Calculated properties

A surface N atom (bonded to 2 Si, and to Hf of the adsorbate; 1.5 Å below the adsorbate-free surface's top heavy atom) beside the adsorbed product of the step Hf-N-H* + BCl3 → Hf-N-BCl2* + HCl (earlier: HfCl4 binds at N-H and loses Cl as HCl, then NH3 replaces the grafted group's Cl with NH2, releasing HCl (three times)) on β-Si3N4(0001) slab terminated by 6.0 NH2 and 6.0 NH per square nanometer of surface (at a coverage of 0.67/nm²) was studied in r²SCAN+rVV10 (remark: the product may have lower forms), where its length of the N–Si bond equals 1.68 Å and its nitrogen–hafnium bond distance to the adsorbate equals 2.16 Å.

Within r2SCAN, Cl on C's site next to interstitial N in 4H-SiC (space group P63mc) (4H polytype, charge -1, Cs symmetry) (remark: further local modes may be missing) is found to have a minimum N-Si bond distance at the defect site of 1.758 Å and a net integrated spin magnetization of 1 Bohr magnetons.

Within HSE06 at r²SCAN's lattice, the tin-nitrogen pair (Sn_Si–N_O) in alpha-quartz SiO2 (q = -1, point group C1) is found to have a bond length r(N–Si) in the defect centre of 1.633 Å.

The nitrogen interstitial (N_i) in Si (q = +1, C2v) was studied in RPBE at r²SCAN's lattice, where its shortest defect bond length d_N-Si from a single-k-point calculation in the 64-site supercell equals 1.712 Å.